First-principles data

RPBE//r2SCAN+rVV10 gives the etch step (*Si)3Si• + PF5(g) → (*Si)3SiF + PF4(g) (the dangling bond taking F from PF5) on Si(111):H (1 H per top Si) (1.15 nm² cell) (remark: not checked against measurements) an adsorption energy of the pre-reaction complex (negative if exothermic) of 0.10 eV, a net energy change from isolated reactants to isolated products of -0.46 eV, a final-state energy relative to the separated reactants (products still adsorbed) of -0.40 eV and an energy required to desorb the volatile reaction product of -0.06 eV.